DFT results

* gas-phase dissociative electron attachment e⁻ + AlH2(NEt2) → AlH(NEt2) + H⁻: PBE0-D3(BJ)//ωB97X-D3(BJ) (remark: not checked against measurements) reaction threshold energy from thermochemistry at 0 K 2.83 eV
* gas-phase dissociative ionization e⁻ + Zr(NH2)2(NMe2)2 → Zr(NH2)2(NMe2) + NMe2⁺ + 2 e⁻: PBE0-D3(BJ)//ωB97X-D3(BJ) (remark: not checked against measurements; a ground state's spin is unsure; the ion is taken intact, though it has a lower isomer) reaction threshold energy from thermochemistry at 0 K 12.25 eV
* gas-phase dissociative ionization e⁻ + norbornadiene → C7H7⁺ (SMILES C1=CC2C=C[C]1C2) + H + 2 e⁻, parent molecule: bicyclo[2.2.1]hepta-2,5-diene: PBE0-D3(BJ)//ωB97X-D3(BJ) reaction threshold energy from thermochemistry at 0 K 11.82 eV
* neutral loss of CF2 on electron ionization of gaseous C2F3I (products: CFI⁺ + CF2 + 2 e⁻), parent molecule: trifluoroiodoethylene: ωB97M-V//ωB97X-D3(BJ) reaction threshold energy from thermochemistry at 0 K 13.02 eV
* the gas-phase dissociative ionization e⁻ + FeBr(CO)2 → Fe(CO)2 + Br⁺ + 2 e⁻: PBE0-D3(BJ)//ωB97X-D3(BJ) (remark: not checked against measurements; the double hybrid and the other functionals disagree; a ground state's spin is unsure) reaction threshold energy from thermochemistry at 0 K 15.45 eV
* the gas-phase dissociative electron attachment e⁻ + Ir(O2CH)2 → Ir(O2CH)⁻ (rearranged) + O2CH: r²SCAN-D4//ωB97X-D3(BJ) (remark: not checked against measurements; a ground state's spin is unsure) reaction threshold energy from thermochemistry at 0 K 2.85 eV
* gas-phase dissociative electron attachment e⁻ + CuH(hfac) → CuH + hfac⁻, hfac: hexafluoroacetylacetonato: B2GP-PLYP-D3(BJ)//ωB97X-D3(BJ) (remark: not checked against measurements) reaction threshold energy from thermochemistry at 0 K -1.78 eV
* reaction MnH(g) + e⁻ → Mn⁺(g) + H⁻(g) + e⁻: ωB97M-V//ωB97X-D3(BJ) (remark: not checked against measurements; a ground state's spin is unsure) reaction threshold energy from thermochemistry at 0 K 8.24 eV